{"compound": "Lu", "space_group": "P63/mmc", "system": "(0001) surface, 16.4 Å film", "method": "DFT-PBEsol", "density of states N(E) averaged over approximately EF ± 0.2 eV [states/eV per atom]": 2.160}
{"compound": "CsLi2Cl3 (cesium lithium chloride)", "space_group": "#63", "system": "cadmium substitutional on lithium, 1 in 8", "method": "DFT-PBEsol", "lattice parameter along the a axis [angstrom]": 9.508, "lattice parameter b [angstrom]": 12.10, "lattice parameter c [angstrom]": 5.821, "average of the 4 shortest interatomic distances from the doping site [angstrom]": 2.734, "change in cell volume per atom [%]": 6.739}
{"compound": "hafnia", "space_group": "#18", "system": "(010) surface, 7.7 Å film", "method": "DFT-PBEsol", "EA [eV]": 1.7, "expt.": "HfO2 (phase not stated): electron affinity = 2.5 eV"}
{"compound": "TiNbSi4 (titanium niobium silicide)", "space_group": "#22", "system": "(110) surface, 8.3 Å film", "method": "PW91", "WF [eV]": 4.2}
{"compound": "orthorhombic tungsten diphosphide", "system": "(010) surface, 22.2 Å film", "method": "SevenNet-l3i5 (machine-learned potential)", "surface formation energy [J/m²]": 0.8}
{"compound": "CoRh", "space_group": "P4/mmm", "method": "MACE-MPA-0 (machine-learned potential)", "cell volume per atom [Å³/atom]": 13}
{"compound": "AuGa2 intermetallic", "system": "film, in (111) orientation,, about 7 Å thick, with Ge for the outermost Ga", "method": "PBEsol+SOC", "WF [eV]": 4.5}
{"compound": "titanium tribromide", "space_group": "#2", "system": "nanosheet, 2 layers", "method": "PBE+D3(BJ)", "highest spin magnetic moment among all atomic sites [μ_B]": 0.749}